formula  symmetry  method  conduction-band effective mass [m_e]
ordered In$_{0.4}$Ga$_{0.2}$Al$_{0.4}$N  Cm, no. 8  mBJ  0.23